First-principles data

| Compound | System | Method | Remark | Result |
|---|---|---|---|---|
| a-InGaZnO4 at a low density of 5.24 g/cm³ | O atom (bonded to 2 In and 1 Zn; 3.64 Å from the defect) at interstitial H (charge +1; as a hydroxyl; nearest metals Ga at 2.3 Å, Zn at 2.5 Å, In at 2.6 Å, Ga at 2.8 Å and Zn at 3.4 Å) | HSE06 on r2SCAN geometries | such values missed their lab check; a learned potential made the glass; includes a lasting rearrangement of the glass | ¹⁷O quadrupole coupling C_Q (eQV_zz/h) 4.36 MHz |
| amorphous In-Zn-O with In:Zn = 1:1 | O atom (neighbours Zn at 1.94 Å (which has 4 O), In at 2.08 Å (6 O), In at 2.17 Å (6 O), In at 2.18 Å (5 O); 2.93 Å from the defect) at an O vacancy holding two H (charge 0; as two H on metals; the missing O was bonded to 4 In; nearest metals In at 2.1 Å, In at 2.1 Å, In at 2.3 Å, In at 2.5 Å and In at 3.5 Å) | r2SCAN meta-GGA | such values missed their lab check; a learned potential made the glass; includes a lasting rearrangement of the glass; the sign means little, as η is near 1 | ¹⁷O quadrupole coupling C_Q (eQV_zz/h) 1.86 MHz; asymmetry parameter η of the electric field gradient tensor 0.94 |
| amorphous In-Ga-O with In:Ga = 1:1 | O atom (bonded to 1 In and 2 Ga; to 2 In and 2 Ga without the defect; 3.35 Å from the defect) at an O vacancy holding two H (charge +2; as one H on metal and a hydroxyl; the missing O was bonded to 2 In and 1 Ga; nearest metals Ga at 1.9 Å, In at 2.3 Å, In at 2.3 Å, Ga at 3.6 Å and In at 3.7 Å) | LAK on r2SCAN geometries | such values missed their lab check; a learned potential made the glass | ¹⁷O quadrupole coupling C_Q (eQV_zz/h) 4.17 MHz |
| a-InGaZnO (In:Ga:Zn = 1:3:2) | O atom (bonded to 1 In and 2 Ga; 3.04 Å from the defect) at interstitial H (charge -1; as H on metal; nearest metals In at 1.8 Å, Zn at 2.2 Å, Zn at 2.9 Å, Zn at 2.9 Å and Ga at 3.1 Å) | r2SCAN meta-GGA | such values missed their lab check; a learned potential made the glass; usually not the lowest form at this charge; includes a lasting rearrangement of the glass | ¹⁷O quadrupole coupling C_Q (eQV_zz/h) 4.56 MHz; asymmetry parameter η of the electric field gradient tensor 0.44 |
| a-InGaZnO (In:Ga:Zn = 2:2:1) | O atom (bonded to 1 In, 1 Ga and 1 Zn at 1.78 to 2.16 Å), no defects, quench #4 | HSE06 on r2SCAN geometries | such values missed their lab check; a learned potential made the glass | ¹⁷O quadrupole coupling C_Q (eQV_zz/h) -3.63 MHz |
| amorphous In-Zn-O with In:Zn = 5:1 | O atom (bonded to 2 In and 2 Zn at 1.94 to 2.19 Å), no defects, quench #1 | r2SCAN with semicore states | such values missed their lab check; a learned potential made the glass | ¹⁷O quadrupole coupling C_Q (eQV_zz/h) -1.48 MHz |
| amorphous In-Ga-O with In:Ga = 1:2 | O atom (bonded to 2 In and 1 Ga; 2.60 Å from the defect) at interstitial H (charge -1; as H on metal; nearest metals In at 1.9 Å, In at 1.9 Å, Ga at 2.7 Å, Ga at 2.8 Å and Ga at 3.3 Å) | r2SCAN meta-GGA | such values missed their lab check; a learned potential made the glass; usually not the lowest form at this charge | ¹⁷O quadrupole coupling C_Q (eQV_zz/h) 5.56 MHz; asymmetry parameter η of the electric field gradient tensor 0.52 |
| a-InGaZnO (In:Ga:Zn = 10:1:1) | O atom (bonded to 3 In and 1 Ga at 1.89 to 2.33 Å), no defects, quench #1 | r2SCAN with semicore states | such values missed their lab check; a learned potential made the glass | ¹⁷O quadrupole coupling C_Q (eQV_zz/h) -2.31 MHz |